DFT results

## MnTiO$_{3}$-II, neutral manganese-on-titanium antisite, 40-atom simulation cell
r2SCAN meta-GGA results
net spin magnetic moment per cell: 2.999 μB
largest local magnetic moment (spin contribution): 4.418 μB

## TiSnSSe$_{3}$ in Pm
DFT-LDA results
remark: doubtful: it includes the strain energy of another functional's geometry
E$_{f}$: -0.78 eV per atom

## Sr$_{2}$Ca$_{2}$Bi$_{2}$O in Imm2, (100)-oriented surface, 4.8 Å thick layer
HSE06 hybrid DFT results
CBM depth below vacuum: 1.83 eV

## ordered Sn$_{0.125}$Si$_{0.375}$Ge$_{0.5}$ in P$\bar{4}$m2, neutral silicon self-interstitial, 32-atom simulation cell
r2SCAN meta-GGA results
computed width of the largest electronic gap close to E$_{F}$: 0.300 eV
computed gap between the highest occupied and lowest unoccupied levels: 0.000 eV